Calculated properties

We ran r2SCAN on the (001) surface of AgCuS in Pnma (ending in Cu over Ag, from the bulk band edges) and found that its ionization potential is 4.73 eV.

When Te3SeO8 (100) in P-1, no. 2 (outermost layer O, subsurface O, a half-occupied layer of Te and SeO, from the bulk band edges) is calculated with HSE06, the ionization potential is 6.82 eV.

We ran r2SCAN+rVV10 on C4H8CuN4O8 (110) in C2/c, no. 15 (outermost layer 2 H, subsurface O, from the bulk band edges) and found that its ionization potential is 5.89 eV.

When La2Si3O9 (11-2) in C2/m, no. 12 (outermost layer O, subsurface O and 2 O, from the bulk band edges) is calculated with r2SCAN, the ionization potential is 7.24 eV.

When chalcopyrite silver gallium sulfide (102) (outermost layer S, subsurface Ag2Ga2S2, from the bulk band edges) is calculated with HSE06, the ionization potential is 6.53 eV.

When Zn2GeAs4 (001) in Pnma, no. 62 (outermost layer 2 As, subsurface 2 Zn, from the bulk band edges) is calculated with r2SCAN, the ionization potential is 4.91 eV.

We ran HSE06 on ScCaS2F (100) in P4/nmm, no. 129 (outermost layer ScCaS2F, subsurface ScCaS2F, from the bulk band edges) and found that its ionization potential is 6.82 eV.

When ZnGeAsP (011) in I212121, no. 24 (outermost layer a half-occupied layer of As, subsurface Zn, from the bulk band edges) is calculated with r2SCAN, the ionization potential is 4.71 eV.

We ran r2SCAN on Sn2CaO4 (001) in Imma, no. 74 (outermost layer Sn, subsurface 2 O, from the bulk band edges) and found that its ionization potential is 3.63 eV.

We ran HSE06 on the (210) surface of Cs3SbS3 in P213 (ending in Cs over 2 S, from the bulk band edges) and found that its ionization potential is 4.39 eV.

When Sr5BaO6 (111) in C2/m, no. 12 (outermost layer Sr2O2, subsurface BaSrO2, from the bulk band edges) is calculated with HSE06, the ionization potential is 4.34 eV.

When the (010) surface of Ga2SnO4 in Ama2 (ending in 2 Ga over 3 O, from the bulk band edges) is calculated with r2SCAN, the ionization potential is 6.40 eV.

When the (100) surface of K2BeF4 in Pnma (ending in K (out of KF) over F (out of KF), K, 3 F, Be, Be, 3 F, K, KF, KF and K, from the bulk band edges) is calculated with HSE06, the ionization potential is 8.22 eV.

When V2CaO4 (001) in C2221, no. 20 (outermost layer O, subsurface V, from the bulk band edges) is calculated with r2SCAN+U, the ionization potential is 4.34 eV.

When the (001) surface of In2Te5(I) in Cc (ending in Te over Te and In, from the bulk band edges) is calculated with HSE06, the ionization potential is 5.30 eV.

When the (001) surface of potassium yttrium tungstate (KYW2O8) in C2/c, no. 15 (outermost layer O, subsurface O and O, from the bulk band edges) is calculated with HSE06, the ionization potential is 8.59 eV.